{"formula": "reduced-density amorphous InGaZnO4 (ρ = 5.53 g cm⁻³)", "case": "O atom (neighbours In at 2.08 Å (which has 5 O), In at 2.12 Å (5 O), In at 2.33 Å (6 O), In at 2.34 Å (6 O)), pristine structure from quench run 1, 1 eV line broadening, absolute energy scale set by the measured peak of ZnO", "xc": "LAK with a full core hole on r2SCAN geometries", "remark": "such values missed their lab check; a learned potential made the glass", "O K-edge absorption onset at a cross section of 0.25 Mb [eV]": 531.36, "O K-edge absorption centroid position in the 528–548 eV window [eV]": 538.41, "O K-edge XAS peak position (1st of 2 peaks) [eV]": 532.9, "E_peak (O K-edge XAS, 2nd of 2 peaks) [eV]": 538.0}